Formula & Space group & Case & Theory & Remark & Result \\
\hline
amorphous In-Ga-Zn-O (In:Ga:Zn = 2:1:3) & - & O atom (bonded to 2 Ga and 1 Zn; 2.65 Å from the defect) at interstitial H (charge +1; as a hydroxyl; nearest metals Ga at 2.4 Å, In at 2.5 Å, Zn at 2.6 Å, Zn at 2.7 Å and In at 3.2 Å) & r²SCAN & such values missed their lab check; a learned potential made the glass; includes a lasting rearrangement of the glass & ¹⁷O quadrupolar coupling constant C_Q 3.90 MHz; electric field gradient asymmetry parameter 0.77 \\
β-ZrF₄(100) slab with one ZrF₄ unit added & - & reaction Zr* + 4 F* + CF3COOH(g) → ZrF3(CF3COO)(g) + HF(g) at the added Zr atom (originally bonded to 6 F), 1.54 nm^2 surface supercell & ωB97M-V//r²SCAN+rVV10 & r2SCAN+rVV10 missed its lab check on which materials etch & ΔE_overall per atom removed 2.30 eV \\
ordered Mg₀.₂₅Zn₀.₇₅Se & P4̄3m & Zn-site Na, ordered alloy, chemical potentials referenced to the elemental phases & rev-vdW-DF2 with HSE06 band edges & not checked against measurements & formation energy ΔEf with the Fermi level at the center of the bandgap 0.45 eV; most stable charge state with the Fermi level at midgap -1 e \\
initially bare α-MoO3(010), after replacing 3.1 O per nm² by S & - & 1.29 nm² cell & HSE06//r²SCAN+rVV10 & the slab may be too thin & valence band edge of the top half of the slab, referenced to the vacuum level -8.24 eV; local LUMO energy in the slab's upper half (vacuum level as zero) -5.58 eV \\
aluminum & Fm3̄m & Rh solute & r²SCAN & this method missed its lab check on differences between solutes & equilibrium vacancy-mechanism diffusion activation energy Q, measured from its lowest-energy site 2.26 eV \\
GaSb & F-43m & Zn on Ga's site at the Ga core of the 30° Shockley partial, Burgers vector 1/6⟨112⟩, line along ⟨110⟩, glide plane (111), core structure: glide set, with its core atoms paired along the line, one defect per 17.3 Å of line & HSE06 on r²SCAN geometries & not checked against measurements; includes the potential of a charged line, which depends on the cell; an electronic state is unsure & core-site defect level (+1/-1) above bulk Ev 0.31 eV \\
reaction Al(CH₃CH(CH₂)CH₃)2* + CuCl* → Al(CH₃CH(CH₂)CH₃)2Cl* + Cu* on Al/Cu-terminated θ-CuAl₂(101) & - & - & r²SCAN+rVV10//rev-vdW-DF2 & this method puts whole depositions too far uphill & energy of reaction with all species adsorbed separately -0.18 eV \\
monoclinic gallium oxide & - & defect pair of Ga-site Be and H in an interstitial position, ground-state structure at each charge state q & HSE & not checked against measurements & P_min (q = 0), lowest principal value of the elastic dipole tensor Pij (P > 0 for expansion) -9.7 eV; middle principal value of the elastic dipole tensor Pij at q = 0 (positive = expands the crystal) -8.7 eV; highest principal component of the elastic dipole tensor, P_max (charge state 0, positive for expansion of the host) -3.6 eV \\